Computed values

tetragonal RhIrAl4 [P4/mmm], nickel dopant on a rhodium site (Ni_Rh), 1 out of 4 by GGA-PBEsol -> energy of substitution 0.89 eV
Yb2MnS4 [I41/amd], P substituting for S, 1 in 16 by SCAN+rVV10 (remark: doubtful: it includes the strain energy of another functional's geometry) -> energy of substitution 3.25 eV
Ti4CoSn [P4/mcc], Cd substituting for Sn, 1 in 4 by r²SCAN -> energy of substitution 0.82 eV
tetragonal Cs2SnCl2At2 [I4/mmm], fluorine dopant on a chlorine site (F_Cl), 1 out of 10 by r²SCAN+SOC (remark: doubtful: it includes the strain energy of another functional's geometry) -> energy of substitution -1.33 eV
rhombohedral Al4Hf2NbC6 [R-3m], tungsten dopant on a hafnium site (W_Hf), 1 out of 8 by GGA-PBEsol (remark: doubtful) -> energy of substitution 2.52 eV
tetragonal Y2IrPdC [P4/mmm], lutetium dopant on an yttrium site (Lu_Y), 1 out of 12 by GGA-PBEsol -> energy of substitution 0.03 eV
trigonal NbSn4S8Se2 [P-3m1], bismuth dopant on a tin site (Bi_Sn) (next to 3 S and 3 Se), 1 out of 16 by PET-OMat-S (machine-learned potential) (remark: doubtful: it includes the strain energy of another functional's geometry) -> energy of substitution 1.03 eV
monoclinic ordered MgSnP0.5As1.5 [C2], nitrogen dopant on a phosphorus site (N_P), 1 out of 4 by r²SCAN -> energy of substitution 0.78 eV
Pd2B [Pnnm], In substituting for Pd, 1 in 16 by mBEEF -> energy of substitution 1.61 eV
wurtzite MgTe [P63mc], P substituting for Mg, 1 in 24 by GGA-PBEsol -> energy of substitution 3.85 eV
trigonal Ba3SrNb2O9 [P-3m1], scandium dopant on a barium site (Sc_Ba) (12-fold site), 1 out of 9 by GGA-PBEsol (remark: doubtful: the cell's symmetry or starting geometry may have kept it from a lower structure) -> energy of substitution 2.14 eV
tetragonal Ag2Al [P4/nmm], platinum dopant on a silver site (Pt_Ag) (next to 12 Ag), 1 out of 16 by HSE -> energy of substitution -0.21 eV
alpha-TiAu, yttrium dopant on a titanium site (Y_Ti), 1 out of 16 by GGA-PBEsol -> energy of substitution 0.61 eV
rhombohedral KNa2Cu3P2 [R-3m], silver dopant on a copper site (Ag_Cu), 1 out of 12 by optPBE-vdW -> energy of substitution 0.23 eV
trigonal CdO [P3m1], zinc dopant on a cadmium site (Zn_Cd) (site 2 of 6), 1 out of 24 by r²SCAN+D3(BJ) -> energy of substitution -0.75 eV
orthorhombic ordered Cd0.5Hg0.5S0.25Te0.75 [Pmm2], arsenic dopant on a tellurium site (As_Te) (site 1 of 3), 1 out of 12 by r²SCAN+SOC (remark: doubtful: it includes the strain energy of another functional's geometry) -> energy of substitution 1.11 eV
Ca3PdAg2 [P4/mmm], Pt substituting for Pd, 1 in 4 by AM05 (remark: doubtful: it includes the strain energy of another functional's geometry) -> energy of substitution -0.36 eV
BiAs2S4 [P1], Te substituting for As (site 4 of 4), 1 in 8 by r²SCAN+D3(BJ)-ATM -> energy of substitution 0.76 eV
Sr2Cu [I4/mcm], Mn substituting for Cu, 1 in 8 by r²SCAN+rVV10 -> energy of substitution 0.45 eV
monoclinic Sc3Fe8Ga [Cm], cobalt dopant on an iron site (Co_Fe) (site 1 of 4), 1 out of 24 by GGA-PBEsol (remark: doubtful: it relaxed to a cell whose proportions differ from the given one's by over 8%) -> energy of substitution -0.15 eV
anti-NiAs-type NbN, cobalt dopant on a niobium site (Co_Nb), 1 out of 24 by GGA-PBEsol -> energy of substitution 3.50 eV
zinc-blende HgSe [F-43m], S substituting for Se, 1 in 27 by PET-OMAD-S (machine-learned potential) -> energy of substitution 0.05 eV
monoclinic CaYAgS3 [C2/m], bismuth dopant on a sulfur site (Bi_S) (next to 4 Ag and 2 Y), 1 out of 18 by r²SCAN+rVV10 (remark: doubtful: it includes the strain energy of another functional's geometry) -> energy of substitution 2.97 eV
laitakarite (Bi4Se3) [R-3m], chlorine dopant on a selenium site (Cl_Se) (3-fold site), 1 out of 12 by PET-MAD-S 1.6+D3(BJ) (machine-learned potential) -> energy of substitution -0.06 eV